Task: estimate the DFT-PBEsol result for GeSb₂Se₄ (space group R3̄m).
Answer: lattice parameter a 3.868 Å, c lattice constant 38.02 Å, calculated density 6.393 g/cm^3, mean nearest-neighbor separation 2.754 Å and separation of the closest pair of atoms 2.686 Å

Q: What does DFT-PBEsol give for Pb_Sn in ordered Au₃Sn₀.₅Ge₀.₅ (space group Pmm2) (site fraction 1/4)?
A: The DOS within ~0.4 eV of E_F is 0.288 states/eV per atom.

Task: estimate the PW91 result for a neutral Si-on-Co antisite in B20 CoSi (space group P213) (32-atom cell, Si-rich).
Answer: defect formation energy 2.50 eV

Q: What does r2SCAN+D3(BJ)-ATM give for the (10-10) surface of Al5GaAs6 (space group P31m) (12.1 Å film)?
A: The valence band maximum below the vacuum level is 5.61 eV.

Task: estimate the HSE06@PBE result for the (001) surface of rock-salt NaH (7.2-Å-thick slab).
Answer: computed smallest direct gap 5.206 eV

Q: What does PBE+D3(BJ) give for a sheet of ZrPtSe₄ (space group P2/m) (3-layer-thick film) (remark: doubtful: the cells may differ in a second way, such as a distortion that only some of them made, so their differences needn't come from the stated change)?
A: The valence band maximum below the vacuum level is 5.02 eV.

Q: What does PBEsol+D3(BJ) give for the (110) surface of ordered In₀.₅Ga₀.₅Se (space group P4/mmm) (5.7-Å-thick slab)?
A: The E_vac − E_F is 4.45 eV.

Q: What does DFT-PBEsol give for Hf₂NbN₃ (space group Immm)?
A: The lattice parameter a is 3.157 Å, the b-axis lattice constant is 4.442 Å and the c lattice constant is 9.493 Å.